The reaction MoO2Cl2 → MoO2Cl* + Cl* at a full inhibitor layer of butanethiol (bound by BuSH → C4H9S* + ½ H2; 5.7 per nm²) on Ru(0001) surface covered by a quarter monolayer of oxygen on hcp sites in a (2×2) pattern (1.76 nm² periodic slab model) was studied in optB88-vdW//r²SCAN+rVV10 (remark: not checked against measurements; the inhibitors move aside, over an unknown barrier), where its final-state energy with products adsorbed, relative to reactants at infinite separation equals 0.97 eV. The reaction [C4H9S]* + Hf(NO3)4 → NO3* + [C4H9S]Hf(NO3)3 at a full inhibitor layer of butanethiol (bound by BuSH + OH* → C4H9S* + H2O; 3.3 per nm²), less one molecule per cell, on a-HfO2 with an OH site density of 6.7 sites/nm² (1.19 nm² periodic slab model) was studied in ωB97M-V//r²SCAN+rVV10 (remark: not checked against measurements; one patch of a glass that a learned potential made), where its E(separated products) − E(separated reactants) equals 0.95 eV. The reaction Mo(CO)6 → Mo(CO)5* + CO* at a full inhibitor layer of 1-hexyne (bound by BuCCH → C6H9* + ½ H2; 5.6 per nm²), less one molecule per cell, on bare (100) face of TiN (1.78 nm² periodic slab model) was studied in optB88-vdW//r²SCAN+rVV10 (remark: not checked against measurements), where its final-state energy with products adsorbed, relative to reactants at infinite separation equals -0.01 eV. The reaction Si(NCO)4 → Si(NCO)3* + NCO* at a full inhibitor layer of aniline (bound by aniline → C6H6N* + ½ H2; 5.4 per nm²), less one molecule per cell, on bare Cu(111) surface (1.48 nm² periodic slab model) was studied in optB88-vdW//r²SCAN+rVV10 (remark: not checked against measurements; a surface atom is drawn up, over an unknown barrier), where its final-state energy with products adsorbed, relative to reactants at infinite separation equals 1.35 eV. Within ωB97M-V//r²SCAN+rVV10, the reaction O-H* + Co(iPr-amd)2 → O-Co(iPr-amd)* + HiPr-amd (Co(iPr-amd)2 = bis(N,N'-diisopropylacetamidinato)cobalt) at a full inhibitor layer of (dimethylamino)trimethylsilane (bound by SiMe3(NMe2) + H* → SiC3H9* + C2H7N; 2.8 per nm²) on a-SiO2 with an OH site density of 4.1 sites/nm² (1.45 nm² periodic slab model) (remark: not checked against measurements; one patch of a glass that a learned potential made; the slab has a lower form) is found to have an E(separated products) − E(separated reactants) of 0.53 eV.